First-principles data

RPBE//rev-vdW-DF2 gives H2 adsorbed on Al-terminated γ-TiAl(110) precovered with 17.5 Al per nm² (slab cell with a surface area of 1.37 nm²) (remark: the same calculation in rev-vdW-DF2 missed its lab check on clean surfaces; an adsorbed state may be short-lived) an energy of adsorption (negative = exothermic) of 0.00 eV and an adsorption energy difference from the bare surface (positive if weaker) of 0.00 eV.
HSE06 on r²SCAN geometries gives an H atom (neighbours Ga at 1.69 Å (which has 3 O), Zn at 1.76 Å (3 O); nearest O at 2.62 and 2.73 Å) at an O vacancy holding one H (charge 0; as H on metal; the missing O was bonded to 1 In, 1 Ga and 2 Zn; nearest metals Ga at 1.9 Å, Zn at 2.0 Å, Zn at 2.3 Å, In at 2.8 Å and Ga at 3.6 Å) in amorphous oxide with a metal composition of In:Ga:Zn = 1:3:6 (remark: a learned potential made the glass; it may ionize in a larger cell; this form is never the stable one in HSE06) a s-projected atomic spin population (PAW sphere) of 0.003 electrons.